Computed values

fluorinated bixbyite Y2O3(111), with 3.1 bridging F per nm², recoil ejection of O from the surface, kick along the outward normal to the O atom, which has 3 O-Y bonds to the surface and lies 0.55 Å below the highest atom, 1.94 nm² cell at 0 K, one trajectory after a recoil of 10.79 eV
functional: r2SCAN molecular dynamics
net upward shift of the oxygen atom 48.38 fs into the trajectory: 3.52 Å
net upward shift of the oxygen atom 59.63 fs into the trajectory: 4.04 Å
net upward shift of the oxygen atom 71.72 fs into the trajectory: 4.55 Å